DFT results

Q: What does Boltzmann equation in r2SCAN give for UO2Cl2 (space group Pnma)?
A: The Tr(κ<sub>L</sub>)/3 at 300 K from DFT (r2SCAN) and the Boltzmann transport equation is 1.46 W m⁻¹ K⁻¹.

Q: What does r2SCAN give for Pd2GaAl (space group Fm-3m)?
A: The volume is 14.3 Å^3/atom.

Task: estimate the an independent-particle absorption spectrum (r2SCAN, shifted to HSE06's gap) result for SrZnO<sub>2</sub> (space group Pnma, orthorhombic).
Answer: optical birefringence at 589 nm 0.043, RI at 589 nm 1.94 and calculated absorption onset relative to the band gap 0.05 eV

Task: estimate the r2SCAN result for R-Nb<sub>2</sub>O<sub>5</sub>.
Answer: electronic part of the relative permittivity (ε<sub>el</sub>) 4.76

Q: What does optB86b-vdW give for Tl<sub>2</sub>PbO<sub>2</sub> (space group R-3m, rhombohedral)?
A: The calculated bandgap energy is 0.07 eV.

Task: estimate the PBEsol result for BaSi<sub>4</sub> (space group I4/mmm, tetragonal).
Answer: mass density 3.97 g cm⁻³ and DOS at the Fermi level 0.44 per eV per atom

Task: estimate the r2SCAN+rVV10, for the best-conducting or the mean polarisation result for Cs<sub>2</sub>Au (space group I4/mmm, tetragonal).
Answer: photon energy at which the imaginary part of the interband dielectric function reaches 1 (highest-conductivity polarization or polarization average) 0.43 eV and lowest plasmon energy ħω_p (highest-conductivity or averaged polarization) 7.60 eV

Q: What does G0W0 with spin-orbit coupling give for Ba<sub>2</sub>AsCl (space group I4<sub>1</sub>/amd, tetragonal)?
A: The calculated bandgap energy is 1.50 eV.

Task: estimate the r2SCAN result for ThMn2SiAs4 (space group I-42m).
Answer: largest site-resolved magnetic moment 4.08 μB, μ_0M_s 0.00 T and energy change from FM to the most stable non-FM ordering -93 meV per magnetic atom

Q: What does r2SCAN give for Ta<sub>2</sub>P (space group Pnnm, orthorhombic)?
A: The net magnetization is 0.00 μB/atom.

Q: What does r2SCAN+rVV10 give for PbZrCl<sub>2</sub> (space group P-3m1, trigonal)?
A: The mass density is 6.11 g cm⁻³, the energy above the convex hull of competing phases is 45 meV/atom, the atomisation energy per atom is 4.41 eV atom⁻¹ and the DOS at the Fermi level is 0.11 per eV per atom.

Task: estimate the r2SCAN result for Li<sub>3</sub>PdH<sub>3</sub> (space group P6<sub>3</sub>/m, hexagonal).
Answer: formation energy per atom -0.40 eV atom⁻¹